Simulation summary

Calculations on In3Ga2NSb4 [Imm2] with PBEsol yield a formation energy of 0.11 eV/atom.
Calculations on CrCd3 [Pm-3m] with MACE-MPA-0 (machine-learned potential) (remark: not the ground state; without LO-TO splitting) yield a highest Γ-point phonon frequency of 139 cm⁻¹.
Calculations on triiron tetraselenide (Fe3Se4) [C2/m] with PBEsol yield a shortest Fe nearest-neighbour distance of 2.317 Å and a longest Fe–neighbour distance in the first coordination sphere of 2.984 Å.
Calculations on Ag2CdSnS2Se2 [Aem2] with r²SCAN yield a formation energy of -0.34 eV/atom.
With SCAN+rVV10, we obtain for YAgAl [C2/m] a formation energy of -0.53 eV/atom.
Calculations on MnZn3Pt12 [Im-3m] with WC (remark: doubtful: it includes the strain energy of another functional's geometry) yield a formation energy of -0.36 eV/atom.
Calculations on ordered Sn2HgS1.5Te1.5 [Pm] with LDA yield a calculated energy gap of 0.42 eV.
Calculations on Na4HClBr2 [P2/m] with PET-OMAD-S (machine-learned potential) (remark: without LO-TO splitting) yield a highest Γ-point phonon frequency of 489 cm⁻¹.